First-principles data

GeTe in P6_3/mmc was studied in GGA-PBE, where its heat of formation equals -0.02 eV per atom. When GeTe (R3m) is measured, the formation enthalpy is -32.64 kJ/mol (298 K).

Within GGA-PBE, In6AlSb2As5 in Cm is found to have a heat of formation of -0.23 eV per atom.

Within PBE+D3(BJ), ordered In0.5Ga0.5Te in Pm is found to have a heat of formation of -0.28 eV per atom.

ordered Ga0.5Al0.5BN2 in P-6m2 was studied in rev-vdW-DF2, where its heat of formation equals -0.25 eV per atom.

ZrPd6Ge3Si3 in P-6m2 was studied in r2SCAN meta-GGA (remark: doubtful: it includes the strain energy of another functional's geometry), where its heat of formation equals -0.35 eV per atom.

Within r2SCAN meta-GGA, ScBN2 in P3m1 (remark: doubtful: it includes the strain energy of another functional's geometry) is found to have a heat of formation of -0.82 eV per atom.

MgInAlO4 in R3m was studied in GGA-PBE, where its heat of formation equals -2.41 eV per atom.

Within MACE-MPA-0 (machine-learned potential), CoNiCu in C2 is found to have a heat of formation of 0.09 eV per atom.

Within BLYP, Co5Ag6Al in P3m1 (remark: doubtful: it includes the strain energy of another functional's geometry) is found to have a heat of formation of 0.28 eV per atom.

Cs4Fe3HgF12 in R-3m was studied in PBE+U, where its heat of formation equals -2.63 eV per atom.

Within GGA-PBE, Er3NiB5P2 in Cmcm is found to have a heat of formation of -0.47 eV per atom.

Within rSCAN, Te2TiO6 in P2_1/c (remark: doubtful: it includes the strain energy of another functional's geometry) is found to have a heat of formation of -1.86 eV per atom.